First-principles data

Compound  Symmetry  System  Functional  Surface energy [J/m2]  measured
karrooite (MgTi2O5)  Cmcm  (001) surface, 15.2 Å film  DFT-PBE  1.06  -
β-Sn  I41/amd, No. 141  (110) facet, 10.3 Å thick  DFT-PBEsol  0.65  Sn (I41/amd): mean surface energy = 0.673 J/m² (at melting point, in vacuum, zero creep)